Calculations on Mn2 Se4 Tl1 in P2/m with r2SCAN+rVV10 yield a density of states at the Fermi level with spin-orbit coupling of 0.39 per eV per atom.

With r2SCAN+rVV10, we obtain for Ca1 In2 Sn1 Te4 in P2/m a density of states at the Fermi level with spin-orbit coupling of 0.48 per eV per atom.

With r²SCAN, we obtain for Ca2Cu3AgSb4 in P-4m2 a density of states at the Fermi level with spin-orbit coupling of 0.26 per eV per atom.

With r²SCAN, we obtain for Cu1 Lu1 Sn1 in P6$_{3}$/mmc a density of states at the Fermi level with spin-orbit coupling of 0.31 per eV per atom.

With r²SCAN, we obtain for Au4 Cu1 Sn1 Zn2 in R-3m a density of states at the Fermi level with spin-orbit coupling of 0.29 per eV per atom.

With r2SCAN+rVV10, we obtain for P3 Pt1 Te4 Y8 in R-3m a density of states at the Fermi level with spin-orbit coupling of 0.51 per eV per atom.

Calculations on Hf4ZrPd in P4/mmm with r²SCAN yield a density of states at the Fermi level with spin-orbit coupling of 0.93 per eV per atom.

With r²SCAN, we obtain for full-Heusler Rh$_{2}$MnSb in Fm-3m a density of states at the Fermi level with spin-orbit coupling of 0.56 per eV per atom.

With r2SCAN+rVV10, we obtain for La2 Pt1 Te1 in R-3m a density of states at the Fermi level with spin-orbit coupling of 0.26 per eV per atom.

With r²SCAN, we obtain for Ta4Pd in Fmmm a density of states at the Fermi level with spin-orbit coupling of 0.97 per eV per atom.

With r²SCAN, we obtain for Co1 Rh1 Ta2 in P4/mmm a density of states at the Fermi level with spin-orbit coupling of 0.61 per eV per atom and a cohesive energy with SOC of 6.53 eV per atom.

Calculations on Ni2 Ti3 W1 in P4/mmm with r²SCAN yield a density of states at the Fermi level with spin-orbit coupling of 1.08 per eV per atom and a cohesive energy with SOC of 5.33 eV per atom.

Calculations on Hf2 N1 Ta1 Ti1 in P4/mmm with r²SCAN yield a density of states at the Fermi level with spin-orbit coupling of 0.56 per eV per atom and a cohesive energy with SOC of 6.57 eV per atom.

Calculations on Ta6Zn7 in R-3m with r²SCAN yield a density of states at the Fermi level with spin-orbit coupling of 0.34 per eV per atom and a cohesive energy with SOC of 4.41 eV per atom.

With r2SCAN+rVV10, we obtain for Pd1 Ta1 Te5 in Cmcm a density of states at the Fermi level with spin-orbit coupling of 0.26 per eV per atom.

Calculations on Au1 Sc1 Si1 in P6$_{3}$mc with r²SCAN yield a density of states at the Fermi level with spin-orbit coupling of 0.14 per eV per atom.

Calculations on CoNi14Pt in Amm2 with r²SCAN yield a density of states at the Fermi level with spin-orbit coupling of 1.13 per eV per atom and a cohesive energy with SOC of 4.60 eV per atom.

With r²SCAN, we obtain for A15 Mo$_{3}$Sn in Pm-3n a density of states at the Fermi level with spin-orbit coupling of 0.55 per eV per atom.

With r²SCAN, we obtain for Ba1 In2 Ir1 in Cmcm a density of states at the Fermi level with spin-orbit coupling of 0.50 per eV per atom.

With r²SCAN, we obtain for Au2 Sn3 in P6$_{3}$/mmc a density of states at the Fermi level with spin-orbit coupling of 0.41 per eV per atom.

With r²SCAN, we obtain for Ba2AuGa3 in Fmmm a density of states at the Fermi level with spin-orbit coupling of 0.53 per eV per atom.

Calculations on Hf1 S1 Te1 in C2/m with r2SCAN+rVV10 yield a density of states at the Fermi level with spin-orbit coupling of 0.10 per eV per atom.

With r²SCAN, we obtain for Co4 Ir5 Ta4 in I4/m a density of states at the Fermi level with spin-orbit coupling of 0.27 per eV per atom and a cohesive energy with SOC of 6.64 eV per atom.

Calculations on Al2 Au1 Ti1 in P4/mmm with r²SCAN yield a density of states at the Fermi level with spin-orbit coupling of 0.43 per eV per atom.